DFT results

amorphous Ba39Al33Si18B10 oxynitride with 34% N was studied in DFT-r2SCAN (remark: a learned potential made the glass), where its static dielectric constant equals 11.9.
amorphous Si₀.₈₃La₀.₁₇OxNy (N/(N+O) = 0.47) was studied in DFT-r2SCAN (remark: a learned potential made the glass), where its static dielectric constant equals 9.80.